Simulation summary

* Al$_2$SiO$_5$ glass, reaction Si-O + H2O → Si-OH + H-O of one molecule with one Si-O bond, local environment of one typical 1.66 Å bond: 4 O around the attacked Si, 1 Si and 2 Al around the leaving O, whose remaining bonds make 106° and 116° with that bond: r2SCAN+rVV10 (remark: barely checked against measurements; a learned potential made the glass; other bonds change too; probably about 0.2 eV too low, to judge by coupled cluster on molecules; the search is unsure in glasses with a metal; the highest of 2 saddles; the attacked bond doesn't fully break; a higher saddle may lie on the way) ΔE‡ (relative to the separated gas molecule and glass) 1.20 eV